MgSn2B2O8 in #2, (2 1 1) slab; r2SCAN+rVV10; surface energy 0.9 J m-2